amorphous Ge14Se69Te11S6 was studied in r²SCAN with HSE06's shift (remark: a learned potential made the glass), where its refractive index at a wavelength of 1550 nm equals 2.669.
Within r²SCAN+rVV10, amorphous Zr55Si37La8 oxide (remark: a learned potential made the glass) is found to have a ρ of 4.446 g/cm3, a Young's modulus E of 103 GPa, an average cation coordination number of 5.51, a mean bond length of 2.035 Å and an energy of formation ΔE_f of -3.40 eV/atom.
Within r²SCAN+rVV10, amorphous Ge28Se53S19 (remark: a learned potential made the glass) is found to have a ρ of 3.766 g/cm3, a Young's modulus E of 13.6 GPa, an average atomic coordination of 2.56, a mean bond length of 2.334 Å and an energy of formation ΔE_f of -0.191 eV/atom.
Within r2SCAN meta-GGA, amorphous In20Ge9Te31Se40 (remark: a learned potential made the glass) is found to have a static dielectric constant ε_0 of 21.6.
Within r²SCAN+rVV10, amorphous 69.9HfO2·22.7La2O3·7.4ZrO2 (remark: a learned potential made the glass) is found to have a ρ of 7.865 g/cm3, a Young's modulus E of 116 GPa, an average cation coordination number of 6.55, a mean bond length of 2.263 Å and an energy of formation ΔE_f of -3.76 eV/atom.
Within r²SCAN+rVV10, amorphous 72.9SiO2·10.5B2O3·16.6GeO2 (remark: a learned potential made the glass) is found to have a ρ of 2.338 g/cm3, a Young's modulus E of 43.6 GPa, an average cation coordination number of 3.81, a mean bond length of 1.603 Å and an energy of formation ΔE_f of -2.70 eV/atom.
amorphous Ge20As50Te30 (at.%) was studied in r²SCAN with HSE06's shift (remark: a learned potential made the glass), where its refractive index at a wavelength of 1550 nm equals 4.332.
Within r²SCAN+rVV10, amorphous 37.6Ta2O5·31.2TiO2·4.3Nb2O5·27TeO2 (remark: a learned potential made the glass) is found to have a ρ of 6.304 g/cm3, a Young's modulus E of 84.5 GPa, an average cation coordination number of 5.30, a mean bond length of 1.953 Å and an energy of formation ΔE_f of -2.73 eV/atom.
amorphous Zr50Ta31N10Ti9 was studied in r2SCAN meta-GGA (remark: a learned potential made the glass), where its ρ equals 9.160 g/cm3, its average atomic coordination equals 11.9, its mean bond length equals 3.025 Å and its energy of formation ΔE_f equals -0.183 eV/atom.
Within r²SCAN with HSE06's shift, amorphous 38.4Ta2O5·21.6Al2O3·40HfO2 (remark: a learned potential made the glass) is found to have a calculated band gap energy by the Tauc method of 4.83 eV and a refractive index at a wavelength of 633 nm of 2.019.
Within r²SCAN with HSE06's shift, amorphous 61.9HfO2·19Al2O3·19ZrO2 (remark: a learned potential made the glass) is found to have a calculated band gap energy by the Tauc method of 5.64 eV and a refractive index at a wavelength of 633 nm of 1.983.
Within r2SCAN meta-GGA, amorphous Si81Mg19 oxynitride with 69% N (remark: a learned potential made the glass) is found to have a static dielectric constant ε_0 of 8.25.
Within r2SCAN meta-GGA, amorphous Si47B11C16N26 (at.%, 2.835 g/cc) (remark: a learned potential made the glass) is found to have a static dielectric constant ε_0 of 12.7.
Within r²SCAN with HSE06's shift, amorphous Ag6Ge22Te49Se23 (remark: a learned potential made the glass) is found to have a refractive index at a wavelength of 1550 nm of 4.206.
Within r²SCAN with HSE06's shift, amorphous Ga30Ge28Se42 (remark: a learned potential made the glass) is found to have a refractive index at a wavelength of 1550 nm of 3.333.
amorphous Sn6Ge28Te45Se21 was studied in r²SCAN with HSE06's shift (remark: a learned potential made the glass), where its refractive index at a wavelength of 1550 nm equals 4.084.
Within r²SCAN+rVV10, amorphous (ZnO)0.817(In2O3)0.183 (remark: a learned potential made the glass) is found to have a ρ of 6.098 g/cm3, a Young's modulus E of 97.6 GPa, an average cation coordination number of 4.56, a mean bond length of 2.049 Å and an energy of formation ΔE_f of -1.61 eV/atom.
Within r2SCAN meta-GGA, amorphous 69.8HfO2·11.2Nb2O5·7.1La2O3·11.8ZrO2 (remark: a learned potential made the glass) is found to have a static dielectric constant ε_0 of 23.8.
amorphous (SiO2)0.823(MgO)0.135(Al2O3)0.042 was studied in r2SCAN meta-GGA (remark: a learned potential made the glass), where its static dielectric constant ε_0 equals 4.86.
amorphous Sb45Te55 was studied in r²SCAN with HSE06's shift (remark: a learned potential made the glass; this method failed a lab check: Tauc gap, between like materials), where its calculated band gap energy by the Tauc method equals 0.697 eV.
amorphous Ge29As37Se28S6 was studied in r²SCAN with HSE06's shift (remark: a learned potential made the glass; this method failed a lab check: Tauc gap, between like materials), where its calculated band gap energy by the Tauc method equals 0.935 eV.
Within r2SCAN meta-GGA, amorphous Si0.92Al0.08O0.25N1.14 (remark: a learned potential made the glass) is found to have a static dielectric constant ε_0 of 8.23.
amorphous 41.1HfO2·17.9Nb2O5·14.6Y2O3·26.5ZrO2 was studied in r2SCAN meta-GGA (remark: a learned potential made the glass), where its static dielectric constant ε_0 equals 21.9.
Within r²SCAN+rVV10, amorphous B48H42N10 at 2.148 g/cm³ (remark: a learned potential made the glass) is found to have a Young's modulus E of 246 GPa, an average atomic coordination of 5.51, a mean bond length of 1.707 Å, an energy of formation ΔE_f of -0.0439 eV/atom and a P of 24 GPa.
amorphous Ge48Se32S20 was studied in r2SCAN meta-GGA (remark: a learned potential made the glass), where its static dielectric constant ε_0 equals 19.1.
Within r2SCAN meta-GGA, amorphous Zr0.53Al0.47O1.513N0.168 (remark: a learned potential made the glass) is found to have a static dielectric constant ε_0 of 17.5.
Within r²SCAN+rVV10, amorphous Ge19Se59Te17S5 (remark: a learned potential made the glass) is found to have a ρ of 4.406 g/cm3, a Young's modulus E of 15.3 GPa, an average atomic coordination of 2.40, a mean bond length of 2.424 Å and an energy of formation ΔE_f of -0.0868 eV/atom.
amorphous Si17B17C66 (at.%, 2.040 g/cc) was studied in r²SCAN+rVV10 (remark: a learned potential made the glass), where its Young's modulus E equals 169 GPa, its average atomic coordination equals 3.36, its mean bond length equals 1.672 Å, its energy of formation ΔE_f equals 0.487 eV/atom and its P equals -2.2 GPa.
Within r²SCAN with HSE06's shift, amorphous 68.8ZrO2·14.6TiO2·12.5SiO2·4.2Al2O3 (remark: a learned potential made the glass) is found to have a calculated band gap energy by the Tauc method of 4.48 eV and a refractive index at a wavelength of 633 nm of 2.107.
amorphous Zr67Ti33 oxide was studied in r²SCAN+rVV10 (remark: a learned potential made the glass), where its ρ equals 5.027 g/cm3, its Young's modulus E equals 135 GPa, its average cation coordination number equals 6.27, its mean bond length equals 2.077 Å and its energy of formation ΔE_f equals -3.54 eV/atom.
amorphous 64.7HfO2·9.8La2O3·19.7SiO2·5.8Y2O3 was studied in r²SCAN+rVV10 (remark: a learned potential made the glass), where its ρ equals 7.287 g/cm3, its Young's modulus E equals 118 GPa, its average cation coordination number equals 6.09, its mean bond length equals 2.157 Å and its energy of formation ΔE_f equals -3.64 eV/atom.
Within r²SCAN with HSE06's shift, amorphous Ge16Te50S34 (remark: a learned potential made the glass) is found to have a refractive index at a wavelength of 1550 nm of 3.483.